lead zinc sulfide (PbZnS₂) in P3m1
functional: LDA
remark: doubtful: it includes the strain energy of another functional's geometry
enthalpy of formation: -0.57 eV per atom

silver niobium selenide (Ag₃NbSe₄) in Ima2
functional: PBE
remark: doubtful: it includes the strain energy of another functional's geometry
enthalpy of formation: -0.22 eV per atom

tantalum niobium nitride (TaNbN) in P4/nmm
functional: PBEsol
remark: doubtful: it includes the strain energy of another functional's geometry
enthalpy of formation: -0.82 eV per atom

indium sodium oxide (In₃Na₅O₄) in Pm
functional: SevenNet-l3i5 (machine-learned potential)
enthalpy of formation: -1.03 eV per atom

NbMoS3Se in P3m1
functional: PET-OMat-S (machine-learned potential)
remark: doubtful: it includes the strain energy of another functional's geometry
enthalpy of formation: -0.85 eV per atom

rh-indium sesquioxide
functional: RPBE+D3
enthalpy of formation: -1.51 eV per atom
experiment: formation enthalpy -925.92 kJ/mol (α, 298 K)

molybdenum niobium sulfide (MoNbS₄) in Cmmm
functional: PBE
enthalpy of formation: -0.77 eV per atom

cesium scandium fluoride (CsScF₄) in I4̄m2
functional: SevenNet-l3i5 (machine-learned potential)
enthalpy of formation: -3.51 eV per atom

Ta2Nb2C3 in I4/mmm
functional: PET-OMat-S (machine-learned potential)
enthalpy of formation: -0.61 eV per atom

GeAl₂O₄ in Fd3̄m
functional: PBE
remark: doubtful: it includes the strain energy of another functional's geometry
enthalpy of formation: -2.25 eV per atom

As₂FeGaO₆ in R3
functional: revPBE
remark: doubtful: it includes the strain energy of another functional's geometry
enthalpy of formation: -1.11 eV per atom

NbSi5C6 in P3m1
functional: PBE
remark: doubtful: it includes the strain energy of another functional's geometry
enthalpy of formation: -0.09 eV per atom

Fe2CoNi in Pmmm
functional: PBE
remark: doubtful: it includes the strain energy of another functional's geometry
enthalpy of formation: 0.01 eV per atom

In₆AlBN₈ in P4̄2m
functional: LDA
remark: doubtful: it includes the strain energy of another functional's geometry
enthalpy of formation: -0.57 eV per atom

Co-Pt-Al compound Co₂Pt₃Al₅ in Cmmm
functional: PBE
remark: doubtful: it includes the strain energy of another functional's geometry
enthalpy of formation: -0.76 eV per atom

yttrium lead niobium oxide (YPb₂NbO₆) in P4/mmm
functional: PBE
remark: doubtful: it includes the strain energy of another functional's geometry
enthalpy of formation: -2.13 eV per atom

Mg6CuMnO8 in P4/mmm
functional: PBE+U
enthalpy of formation: -2.65 eV per atom

tetragonal titanium(II) hydride
functional: PBEsol
remark: doubtful: it includes the strain energy of another functional's geometry
enthalpy of formation: -0.59 eV per atom
experiment: formation enthalpy -144.3 kJ/mol (298.15 K)

Ba-Mg-Al compound BaMg₂Al₂ in Cm
functional: revTPSS
remark: doubtful: it includes the strain energy of another functional's geometry
enthalpy of formation: -0.07 eV per atom

tungsten molybdenum selenide (WMoSe₄) in Pmn2₁
functional: LDA
enthalpy of formation: -0.56 eV per atom

Ge₃TiO₈ in C2/m
functional: MACE-MPA-0+D3(BJ) (machine-learned potential)
enthalpy of formation: -2.20 eV per atom

Al₄SbAs₃ in Amm2
functional: PBE
enthalpy of formation: -0.39 eV per atom

cubic perovskite LaScO3 in Pm-3m
functional: WC
remark: doubtful: it includes the strain energy of another functional's geometry
enthalpy of formation: -3.53 eV per atom

Pd-Cu-Al compound PdCuAl₂ in P3̄m1
functional: TPSS
remark: doubtful: it includes the strain energy of another functional's geometry
enthalpy of formation: -0.24 eV per atom

lithium manganese zinc silicide (Li₈MnZnSi₃) in R3c
functional: PBE
enthalpy of formation: -0.22 eV per atom

Sc₃B₅N₈ in P3m1
functional: LDA
remark: doubtful: it includes the strain energy of another functional's geometry
enthalpy of formation: -0.71 eV per atom

lead zirconium oxide in Amm2
functional: PBE
enthalpy of formation: -2.48 eV per atom

hafnium tin chloride (HfSnCl₈) in P2
functional: PBE+D3(BJ)
enthalpy of formation: -1.48 eV per atom

Ti2HgCd in Fm-3m
functional: PBE
enthalpy of formation: 0.05 eV per atom

A15 Ta3Ge in Pm-3n
functional: r2SCAN
enthalpy of formation: -0.19 eV per atom

Au2SbCl in R3m
functional: PBEsol
enthalpy of formation: 0.05 eV per atom

hafnium zirconium titanium nitride (HfZrTiN₃) in P3m1
functional: PBE+D3(BJ)
enthalpy of formation: -1.83 eV per atom